Task: estimate the r²SCAN result for ordered Mg0.25Zn0.75S0.75Se0.25 (R3m).
Answer: cell parameter a 3.906 Å, c lattice constant 38.35 Å, mass density 3.889 g/cm³ and mean nearest-neighbor separation 2.363 Å

Task: estimate the HSE result for Na2N3Br (P4/mbm).
Answer: calculated band gap 4.24 eV

Q: What does PET-OMat-S (machine-learned potential) give for Fe8Co2InSn (I4/mmm)?
A: The formation energy is 0.10 eV/atom.

Task: estimate the WC result for LaCoCu2 (R3m).
Answer: formation energy 0.03 eV/atom

Q: What does PBEsol on HSE06 bands + SOC give for wurtzite beryllium telluride (P63mc) ((0001) in-plane biaxial strain of +1.2%)?
A: The hole mobility perpendicular to the strained plane at room temperature is 329.2 cm²/(V s).
As measured, unstrained BeTe (zincblende, F-43m) has a hole mobility of 20 cm²/(V s) (298 K).

Q: What does SCAN give for cubic perovskite BaNbO3 (Pm-3m) (at 5 GPa)?
A: The calculated band gap is 0.00 eV.

Task: estimate the LDA (VWN) result for ζ′-SnAu5 (at a pressure of 20 GPa).
Answer: electronic DOS in a window of about ±0.2 eV centered on the Fermi energy 0.249 states/eV per atom

Q: What does r²SCAN give for In4BAs2PSb2 (Cm) (-0.8% biaxial strain in the (001) plane) (remark: doubtful: the gap is so narrow that the bands may be crossed or inverted)?
A: The calculated E_g (direct) is 0.062 eV.